DFT results

Calculations on a (110) film of Y5Te (about 13 Å thick) with v2-sregTM yield a D(E) averaged from about 0.2 eV below to about 0.2 eV above EF of 1.400 states/eV per atom.

With DFT-PBEsol, we obtain for TlCuZrSe3 (Cmcm) a cell volume per atom of 23 Å3/atom.

With HISS, we obtain for tetragonal AlNaSe2 (100) (I4/mcm) (11.3 Å slab) an IP of 7.1 eV.

With r2SCAN+SOC, we obtain for monoclinic Pd2Pt4V (C2/m) a D(E) averaged from about 0.4 eV below to about 0.4 eV above EF of 0.946 states/eV per atom.

Calculations on monoclinic La3MnRu5Sb6 (P2) (large pair separation) with PBEsol+DMFT yield a highest long-lived on-site d-electron moment in the paramagnetic (PM) phase of 3.406 μ_B and a maximum short-time (τ = 0) d-shell moment of 3.575 μ_B.

Calculations on rhombohedral CuNi3RhTa (R3m) with rMS-RPBEl yield a D(E) averaged from about 0.4 eV below to about 0.4 eV above EF of 0.937 states/eV per atom and an alloy formation enthalpy from the F-43m parent compounds TaRhNi4 and TaRhCu4 of 11.75 meV per atom.

With PBEsol+DMFT, we obtain for orthorhombic Au5InPdSb (Amm2) a highest long-lived on-site d-electron moment in the paramagnetic (PM) phase of 0.010 μ_B, a maximum short-time (τ = 0) d-shell moment of 0.628 μ_B and a quasiparticle mass enhancement 1/Z of 1.004.

Calculations on LaSc2Rh9 (C2/m) with PET-OMAD-S (machine-learned potential) yield a formation energy of -0.4 eV per atom.

With DFT-r2SCAN, we obtain for ScFe2Pt9 (P4/mmm) (remark: not the ground state) an a-axis lattice constant of 3.924 angstrom and a lattice parameter c of 11.75 angstrom.

With DFT-r2SCAN, we obtain for orthorhombic Au6MgZn5 (001) (Immm) (19.7 Å slab) a surface energy γ of 1.0 J m-2.

With r2SCAN+D3(BJ), we obtain for a neutral Ge antisite on the S site (site 1 of 2) in trigonal GeS2Se6Sn3 (P3m1) (pure-element reservoirs, 36-atom supercell) a formation enthalpy of 3.1 eV.

Calculations on the (001) surface of GdTiO3 (Pnma) (8.0 Å film) with DFT-r2SCAN (remark: doubtful: it includes the strain energy of another functional's geometry) yield a surface energy γ of 1.2 J m-2.

Calculations on a neutral vacant Y site in tetragonal MgSn9Y2 (P4/mmm) (24-atom simulation cell) with DFT-r2SCAN yield a D(E) averaged from about 0.4 eV below to about 0.4 eV above EF of 0.475 states/eV per atom.

Calculations on rhombohedral AgAu2Zn4 (R-3m) with DFT-PBEsol yield a formation energy of -0.2 eV per atom.

Calculations on the (100) surface of KFeAgF6 (C2) (5.9 Å film) with DFT-r2SCAN yield an IP of 7.7 eV.

Calculations on rhombohedral Bi2SbTe (10-10) (R-3m) (4.0 Å slab) with DFT-PBEsol yield a calculated bandgap energy of 0.0 eV.